{"compound": "Si2C3", "space_group": "I-4m2", "system": "-2.4% uniaxial strain along [001]", "method": "LAK", "computed band gap [eV]": 2.01}
{"compound": "Hf6S10TeSe", "system": "isolated sheet, +3% equibiaxial in-plane strain", "method": "HSE06 hybrid DFT", "computed band gap [eV]": 1.77}